Calculated properties

orthorhombic Rb2K3AgO2Te (Pmm2, #25), biaxial ε∥ = +3%, (100) plane / r2SCAN / low-frequency dielectric constant 8.1
orthorhombic Na2HgBr4 (Cmmm, #65) / r2SCAN / direction-averaged optical dielectric constant 3.339 / orientationally averaged refractive index in the long-wavelength limit 1.827
orthorhombic WTaMo4 (Cmmm, #65) / PET-MAD-S 1.6 (machine-learned potential) / min. optical phonon freq. at Γ (imag. as negative) 120.6 cm^-1
Nb8Ni3Ru (C2/m), -3% biaxial strain in the (001) plane / PBEsol / theoretical E_gap 0.00 eV
tetragonal CuAuCdSiTe4 (I-4, #82) / r2SCAN / direction-averaged hole mass mh (harmonic mean) 0.129 m_0 / highest Γ-point phonon frequency of the simulation cell 339.1 cm^-1 / E_mix (ref. Cu2CdSiTe4 and Au2CdSiTe4, both I-42m) -1.230 meV atom⁻¹
C49-TiSi2, biaxial ε∥ = +2%, (100) plane / PBEsol+DMFT / largest long-lived d-shell local moment in the paramagnetic state 0.073 μB / largest instantaneous d-shell moment m_inst 1.633 μB / mass enhancement m*/m 1.104
tetragonal WPt3 (P4/mmm, #123) / r2SCAN / theoretical E_gap 0.00 eV
monoclinic ordered SrSiAs1.5P0.5 (C2, #5) / HISS / incompressibility 55 GPa
rhombohedral AuSnAs (R3m, #160) / PBEsol / volume 28.9 Å³ per atom
rhombohedral In4AuSb5 (R3m, #160) / PET-OMat-S (machine-learned potential) / volume 35.0 Å³ per atom
monoclinic ordered AgAlS0.5Se1.5 (C2, #5) / HSE12 / theoretical Eg^dir 2.852 eV
tetragonal ordered BeSn0.5Si0.5P2 (I-4, #82) / MACE-MPA-0 (machine-learned potential) / incompressibility 77 GPa